Calculated properties

We ran r2SCAN on an N dangling bond (backed by two Si) near the interface of SiO2 on Si3N4 (model 2) (1.2 Å into the amorphous Si3N4 from interface 2) (remark: one site in one model; shallow levels aren't counted) and found that its most stable defect charge state with the Fermi energy at the amorphous Si3N4 valence-band edge is 0.00 e and its stable charge state at the CBM of amorphous Si3N4 is -1 e.